Computed values

* ZnAl₆SiN₈ (space group Pm), neutral aluminum vacancy (VAl) (site 1 of 4), 32-atom cell: revPBE total spin magnetic moment of the cell 3.001 μ_B, maximum site-projected spin moment 0.522 μ_B
* cotunnite (lead chloride) (space group Pnma), antimony substituting for lead (SbPb), 12.5% Sb: RPBE total spin magnetic moment of the cell 0.999 μ_B, maximum site-projected spin moment 0.344 μ_B
* calcite-type nickel carbonate, copper substituting for nickel (CuNi), 1 in 8: GGA-PBEsol total spin magnetic moment of the cell 1 μ_B, maximum site-projected spin moment 1.516 μ_B
* ordered Ge₀.₅Si₀.₅O₂ (space group Cmmm), neutral germanium vacancy (VGe), 24-atom cell: GGA-PBEsol (remark: doubtful: the moment doesn't fit the electron count, so bands are partly filled on this k-mesh) total spin magnetic moment of the cell 3.372 μ_B, maximum site-projected spin moment 0.620 μ_B